DFT results

r²SCAN+U gives Fe2O5Te (P21/c) a highest magnetic moment on any atom of 3.95 μB, a μ_0M_s of 0.00 T and an energetic preference for ferromagnetism over the lowest-lying alternative ordering of -128 meV per magnetic atom.